First-principles data

| Compound | Space group | Case | Functional | Remark | Result |
|---|---|---|---|---|---|
| lutetium fluoride | P-3m1 | under uniaxial strain of -3.6% in the [0001] direction | PBE+D3 | - | calculated bandgap 6.73 eV |
| SnGe9 | R3m | - | LDA | - | cell volume per atom 23.4 Å³/atom |
| Re<sub>3</sub>Te<sub>2</sub>Se<sub>2</sub>Br | - | freestanding sheet, under an in-plane biaxial strain of +1.5% | GGA-PBE | - | ΔE vs. the undeformed cell 2.584 meV/atom; average in-plane stress σ<sub>2D</sub> (+ tensile, − compressive) 1.119 N/m |
| SiO2 | I41/amd | at 9 GPa | GGA-PBE | doubtful: it includes the strain energy of another functional's geometry | enthalpy relative to the P3121 phase 28.54 meV/atom |
| GaAl<sub>2</sub>AsSb<sub>2</sub> | Pm | - | PET-OMat-S (machine-learned potential) | - | G<sub>VRH</sub> 30.94 GPa; Young's modulus (Voigt–Reuss–Hill average) 77.32 GPa; ν<sub>VRH</sub> 0.249; Vickers hardness predicted by an empirical model 4.672 GPa; polycrystalline longitudinal sound velocity 4.595 km s⁻¹; aggregate shear-wave velocity V<sub>S</sub> 2.655 km s⁻¹ |
| TaZr<sub>2</sub>NbO<sub>8</sub> | P-4m2 | - | GGA-PBE | - | cell volume per atom 11.2 Å³/atom |
| B20 cobalt monogermanide | - | under an applied pressure of 8 GPa | LDA | - | cell volume per atom 11.3 Å³/atom |
| NiCu<sub>9</sub> | P-6m2 | - | MACE-MPA-0 (machine-learned potential) | - | cell volume per atom 11.9 Å³/atom |